First-principles data

Hf2ZrVN4 (Pmm2)
functional: DFT-PBEsol
Debye temperature (elastic): 557.6 K

ScGa2N3 (Imm2)
functional: DFT-PBEsol
Debye temperature (elastic): 507.8 K

LiTlZrF6 (P312)
functional: DFT-PBEsol
Debye temperature (elastic): 199.4 K

Pt2ZnB (Imma)
functional: PET-MAD-S 1.6 (machine-learned potential)
Debye temperature (elastic): 180.5 K

divanadium nitride (Pnnm)
functional: DFT-HSE06
Debye temperature (elastic): 762.2 K

HfNbMo2 (Fm-3m)
functional: DFT-PBEsol
Debye temperature (elastic): 274.5 K

TiNi5 (Cmmm)
functional: DFT-HSE06
Debye temperature (elastic): 480.9 K

Ti2Hf2CN3 (Imm2)
functional: DFT-PBEsol
Debye temperature (elastic): 652.9 K

CuPd (P-6m2)
functional: DFT-r2SCAN
Debye temperature (elastic): 324.1 K

La3YIn2Se3S3 (Cm)
functional: DFT-PBEsol
Debye temperature (elastic): 184.4 K

TeSe (C2)
functional: DFT-PBEsol
Debye temperature (elastic): 197.4 K

SnSi2Ge3 (Cm)
functional: DFT-PBEsol
Debye temperature (elastic): 365.8 K